Simulation summary

optB88-vdW//rev-vdW-DF2 gives Ta((CH3)3CN)(N(CH3)2)(NH3) adsorbed on N-terminated ε-TaN(10-11) (remark: the same calculation in rev-vdW-DF2 missed its lab check) a formation energy (against Ta(s), CH4(g), NH3(g) and H2(g)) of -0.05 eV.